DFT results

bare monoclinic HfO2(001), O atom (bonded to H and O, and to Hf of the surface) of intact adsorbed H2O2, coverage 0.95 per nm² by HSE06 ΔSCF on r2SCAN+rVV10 geometries (remark: its lab check passed, but had no case like this; the surface is metastable, as it has a lower form; at best metastable, as a reacted form is lower; a bond of the surface opens; less sure, as electrons probably drifted into a level that the hole pulls down) => O 1s BE (vs. E_vac of the adsorbate-free surface, one-point calibration to experiment) 541.27 eV, oxygen 1s core-electron binding energy shift (ΔCEBE) from the same level in the substrate 5.23 eV
hydroxylated α-Al2O3(0001), with 15.3 bridging OH per nm², O atom (in C4H10AlO4; bonded to H and O; accepting an H bond from O, donating an H bond to O) of the adsorbed product of the step O-AlMe(OiPr)* + O3 → O-AlMe(OCMe2-OOOH)* (earlier: AlMe2(OiPr) monomer binds at O-H and loses Me as CH4), coverage 0.73 per nm² by HSE06 ΔSCF on r2SCAN+rVV10 geometries (remark: its lab check passed, but had no case like this; the product may have lower forms; less sure, as electrons probably drifted into a level that the hole pulls down) => O 1s BE (vs. E_vac of the adsorbate-free surface, one-point calibration to experiment) 537.60 eV, oxygen 1s core-electron binding energy shift (ΔCEBE) from the same level in the substrate 3.45 eV